Formula  Symmetry  Case  Functional  Remark  Result
Cu  #225  Co_Cu–S_Cu defect pair, separated by 3.59 Å, their lattice sites by 3.57 Å, 4 host atoms adjacent to both, 108-site supercell  PBEsol on rescaled r2SCAN geometries  the same calculation in r2SCAN missed its lab check on indium's pairs in Cu and Ag  E_bind (> 0 attractive, < 0 repulsive) -0.045 eV
gaseous Hf(iPr)(OMe)3  -  name: isopropyltrimethoxohafnium  binary-encounter-Bethe (BEB) theory on G0W0 levels//ωB97X-D3(BJ)  not checked against measurements  total electron-impact ionization cross section at 70 eV 29.0 Å²; total electron-impact ionization cross section at 100 eV 28.4 Å²; total electron-impact ionization cross section at 200 eV 22.8 Å²; total electron-impact ionization cross section at 500 eV 13.5 Å²; total electron-impact ionization cross section at 1000 eV 8.23 Å²
NH2NH on C2H5-precovered Ru(10-15) (5.9 C2H5/nm²)  -  1.35 nm² surface supercell  optB88-vdW//rev-vdW-DF2  the same calculation in rev-vdW-DF2 missed its lab check on clean surfaces; the layer rearranges into a higher form than its reference, and a lower one may exist; the layer has a lower arrangement that the search missed; the search may have missed a lower arrangement of the layer  formation energy ΔEf with respect to gaseous NH3 and H2 1.02 eV; coverage-induced change in adsorption energy from the clean surface (positive if weaker) 1.04 eV
wurtzite GaN  #186  manganese substituting for gallium next to silicon substituting for gallium, charge +1, spin 2, about Cs symmetry, nucleus: Ga with 4 N at 1.94 to 1.98 Å, 3.19 Å from the atom with the most spin  DD-PBE0 on HSE06 geometries  -  ⁶⁹Ga nuclear quadrupole coupling eQV_zz/h 8.69 MHz; Voronoi spin population of the atom 0.005 electrons
wurtzite AlN  P63mc  O on N's site next to O on N's site, charge +1, spin 1/2, about Cs symmetry, nucleus: Al with 2 N at 1.88 to 1.91 Å and 2 O at 1.99 to 2.00 Å, with the most spin  DFT-HSE06  this charge is never the stable one  quadrupole coupling constant CQ(²⁷Al) 13.3 MHz; EFG asymmetry parameter η 0.62; Voronoi spin population of the atom 0.264 electrons; site-projected net spin of s character (PAW sphere) 0.046 electrons; p-orbital spin population in the atom's PAW sphere 0.048 electrons; atomic d spin population ρd (PAW sphere) 0.011 electrons
hydroxyl-covered (0001) face of hexagonal La2O3 with an areal density of 10.0 OH nm⁻²  -  reaction O-Zr(NEtMe)3* + H2O → O-Zr(NEtMe)2(OH)* + HNEtMe (co-reactant's ligand exchange; following O-H* + Zr(NEtMe)4 → O-Zr(NEtMe)3* + HNEtMe; the grafted Zr is bonded to one O and one OH of the surface), surface cell area 1.20 nm²  rev-vdW-DF2//r2SCAN+rVV10  r2SCAN+rVV10 missed its lab check on barriers; a higher saddle may lie on the way; the barrier may be largely the molecule's release from another site; the saddle covers only a later part of the step; the saddle covers only part of the step  barrier for the back reaction of the adsorbed products 0.75 eV
amorphous 2:1:3 indium-gallium-zinc oxide  -  O atom (bonded to 2 In and 2 Zn; 3.63 Å from the defect) at an O vacancy (charge 0; the missing O was bonded to 3 In and 1 Zn; nearest metals In at 1.7 Å, Zn at 1.9 Å, In at 2.5 Å, In at 2.6 Å and In at 3.2 Å)  LAK on r2SCAN geometries  such values missed their lab check; a learned potential made the glass; includes a lasting rearrangement of the glass  ¹⁷O quadrupole coupling C_Q (eQV_zz/h) -2.81 MHz
perovskite (BaTiO3)_8 containing 6 substitutional Pb at Ba positions  -  1 SQS cell, unstressed, sp. gr. P4mm, apc ≤ bpc ≤ cpc  DFT (LDA)  the same calculation in r2SCAN+rVV10 missed its lab check; the cell is polar, so this may be a frozen ferroelectric's response  soft phonon frequency for polarization along a 55 cm⁻¹; soft-mode frequency (E ∥ b) 55 cm⁻¹; frequency of the soft mode polarized along c 93 cm⁻¹; fraction of the a-axis ionic permittivity due to the soft mode 0.27; ratio of the soft-mode dielectric strength to the ionic permittivity along b 0.27; soft-mode share of the c-axis lattice permittivity 0.21
a Ga vacancy with added 3 H near the interface of Si3N4 on the polar faces of Al0.25Ga0.75N  -  3.2 Å into the Al0.25Ga0.75N from interface 1, the metal face, (0001), of Al0.25Ga0.75N against Si3N4  DFT-HSE06  one site in one model; shallow levels aren't counted  q(EF = E_VBM), Al0.25Ga0.75N 1 e; stable charge state at the CBM of Al0.25Ga0.75N 0.00 e
V_As near the interface of coherently strained Al0.25Ga0.75As on GaAs(001)  -  0.7-Å depth into GaAs relative to interface 1, bonded to 4 Ga atoms  DFT-HSE06  one site in one model; this method missed its lab check  isotropic HFCC (69Ga) of the atom with the largest spin population, charge state 0 1862.4 MHz
fourth transition state in the aqueous cleavage of the Si-N bond of SiF3-N(SiH3)2 (a cluster model of silicon nitride) by water  -  4 further explicit waters, in pure water, associative path; at this point: Si-N breaks  ωB97M-V/SMD//B3LYP-D4  -  Wiberg bond index (WBI) for the Si-N bond to the departing group 0.15; IAO atomic charge at the Si centre 2.07 e; IAO-derived partial atomic charge on the N being displaced -1.16 e
perovskite PbTiO3 with 4 Zr for Ti in 8 formula units  -  one quasi-random cell, stress-free, space group Cc  r2SCAN+rVV10  not checked against measurements  greatest distance of any O atom from its ideal site 0.34 Å